First-principles data

[DFT-r2SCAN] Ga5P3Se2S [Pmm2, orthorhombic]: hydrostatic pressure coefficient of the energy gap = 38.0 meV/GPa, theoretical derivative of the band gap with respect to ln V = -2.30 eV, bulk modulus B = 60.6 GPa
[DFT-r2SCAN] CuMgGeO4 [Imma]: hydrostatic pressure coefficient of the energy gap = -6.3 meV/GPa, theoretical derivative of the band gap with respect to ln V = 1.07 eV, theoretical slope of the minimum direct gap vs. ln(V/V0) = 0.81 eV, fractional change in magnetic moment per fractional change in volume = 0.08, bulk modulus B = 169 GPa
[r2SCAN+U] ZnFeGeO4 [P4122, tetragonal]: hydrostatic pressure coefficient of the energy gap = 31.1 meV/GPa, theoretical derivative of the band gap with respect to ln V = -5.61 eV, theoretical slope of the minimum direct gap vs. ln(V/V0) = -5.61 eV, fractional change in magnetic moment per fractional change in volume = 0.08, bulk modulus B = 180 GPa
[r2SCAN+rVV10] C8H24Cl6N2Re [Fm-3m, cubic]: hydrostatic pressure coefficient of the energy gap = -49.6 meV/GPa, theoretical derivative of the band gap with respect to ln V = 0.55 eV, theoretical slope of the minimum direct gap vs. ln(V/V0) = 0.41 eV, fractional change in magnetic moment per fractional change in volume = 0.01, bulk modulus B = 11.0 GPa
[r2SCAN+rVV10] Cd3Te2S [P3m1]: hydrostatic pressure coefficient of the energy gap = 15.6 meV/GPa, theoretical derivative of the band gap with respect to ln V = -0.73 eV, theoretical slope of the minimum direct gap vs. ln(V/V0) = -0.73 eV, bulk modulus B = 47.0 GPa
[r2SCAN+U] BaSrNiF6 [P-31c, trigonal]: hydrostatic pressure coefficient of the energy gap = 13.7 meV/GPa, theoretical derivative of the band gap with respect to ln V = -0.71 eV, theoretical slope of the minimum direct gap vs. ln(V/V0) = -0.79 eV, fractional change in magnetic moment per fractional change in volume = -0.01, bulk modulus B = 51.6 GPa
[DFT-r2SCAN] Cu2BeGeS4 [I-42m, tetragonal]: hydrostatic pressure coefficient of the energy gap = 27.3 meV/GPa, theoretical derivative of the band gap with respect to ln V = -2.42 eV, theoretical slope of the minimum direct gap vs. ln(V/V0) = -3.20 eV, bulk modulus B = 88.7 GPa
[r2SCAN+rVV10] C14H9BrOS [P21]: hydrostatic pressure coefficient of the energy gap = -107 meV/GPa, theoretical derivative of the band gap with respect to ln V = 1.39 eV, theoretical slope of the minimum direct gap vs. ln(V/V0) = 1.50 eV, bulk modulus B = 12.9 GPa
[DFT-r2SCAN] double perovskite La2ZnPtO6: hydrostatic pressure coefficient of the energy gap = 22.6 meV/GPa, theoretical derivative of the band gap with respect to ln V = -3.69 eV, theoretical slope of the minimum direct gap vs. ln(V/V0) = -3.79 eV, bulk modulus B = 164 GPa
[DFT-r2SCAN] Li2CdSiO4 [Pmn21, orthorhombic]: hydrostatic pressure coefficient of the energy gap = 24.9 meV/GPa, theoretical derivative of the band gap with respect to ln V = -2.08 eV, theoretical slope of the minimum direct gap vs. ln(V/V0) = -4.71 eV, bulk modulus B = 83.4 GPa
[r2SCAN+U] BaMnRuO6 [P312]: hydrostatic pressure coefficient of the energy gap = 1.0 meV/GPa, theoretical derivative of the band gap with respect to ln V = -0.10 eV, theoretical slope of the minimum direct gap vs. ln(V/V0) = -0.33 eV, fractional change in magnetic moment per fractional change in volume = 0.34, bulk modulus B = 92.3 GPa
[r2SCAN+rVV10] C10H20O2Si [P-1, triclinic]: hydrostatic pressure coefficient of the energy gap = 162 meV/GPa, theoretical derivative of the band gap with respect to ln V = -2.13 eV, theoretical slope of the minimum direct gap vs. ln(V/V0) = -2.08 eV, bulk modulus B = 13.1 GPa